Simulation summary

r2SCAN gives HfPt6Al in P4/mmm a closest Pt–Al contact distance of 2.76 Å, a distance between nearest platinum atoms of 2.76 Å and a closest Hf–Pt contact distance of 2.80 Å.

r2SCAN+rVV10 gives tetragonal YbSrCs2Sb2 in P-4m2, No. 115 a closest Sr–Sb contact distance of 3.23 Å, a closest Yb–Sb contact distance of 3.23 Å and a closest Cs–Sb contact distance of 3.87 Å.

r2SCAN gives BaPt5Si12 in C2/m a distance between nearest silicon atoms of 2.32 Å, a closest Pt–Si contact distance of 2.41 Å and a closest Ba–Si contact distance of 3.34 Å.

r2SCAN+rVV10 gives C13H11N7O3 in P2/c a closest H–N contact distance of 1.02 Å, a closest C–H contact distance of 1.08 Å, a closest C–O contact distance of 1.22 Å, a distance between nearest nitrogen atoms of 1.25 Å, a closest C–N contact distance of 1.34 Å and a distance between nearest carbon atoms of 1.39 Å.

r2SCAN+U gives ZnCoGe2O6 in P21/c a closest Ge–O contact distance of 1.72 Å, a closest Zn–O contact distance of 1.96 Å and a closest Co–O contact distance of 2.07 Å.

r2SCAN+U gives tetragonal RuCuLaBaO6 in I-4, No. 82 a closest Ru–O contact distance of 1.95 Å, a closest Cu–O contact distance of 1.99 Å, a closest La–O contact distance of 2.49 Å and a closest Ba–O contact distance of 2.73 Å.

r2SCAN+U predicts that Sr3Fe2NbO9 in P-3m1 has a closest Fe–O contact distance of 1.95 Å, a closest Nb–O contact distance of 1.97 Å and a closest Sr–O contact distance of 2.72 Å.

r2SCAN gives orthorhombic AuScY2 in Imm2, No. 44 a closest Sc–Au contact distance of 2.79 Å and a closest Y–Au contact distance of 3.05 Å.

r2SCAN gives hexagonal Al2AgMg6 in P-62m, No. 189 a closest Mg–Ag contact distance of 2.79 Å and a closest Mg–Al contact distance of 2.90 Å.

r2SCAN predicts that monoclinic TcTmF7 in P2_1, No. 4 has a closest Tc–F contact distance of 1.93 Å and a closest Tm–F contact distance of 2.11 Å.

r2SCAN+rVV10 predicts that C2H6ClCuSe in P21/c has a closest C–H contact distance of 1.09 Å, a closest C–Se contact distance of 1.95 Å and a closest Cu–Cl contact distance of 2.30 Å.

r2SCAN+U+rVV10 predicts that monoclinic MnKRbBr4 in P2_1/m, No. 11 has a closest Mn–Br contact distance of 2.49 Å, a closest K–Br contact distance of 3.30 Å and a closest Rb–Br contact distance of 3.38 Å.

r2SCAN predicts that tetragonal Ru4MnHf5 in P4/mmm, No. 123 has a closest Hf–Mn contact distance of 2.74 Å and a closest Hf–Ru contact distance of 2.76 Å.

r2SCAN+rVV10 predicts that NaCl-type MnTe has a closest Mn–Te contact distance of 2.90 Å.

r2SCAN predicts that SrLaCu2Si2 in P-3m1 has a closest Cu–Si contact distance of 2.40 Å, a closest La–Si contact distance of 3.20 Å and a closest Sr–Cu contact distance of 3.31 Å.

r2SCAN predicts that rhombohedral TlNa3F6 in R-3, No. 148 has a closest Tl–F contact distance of 2.17 Å and a closest Na–F contact distance of 2.23 Å.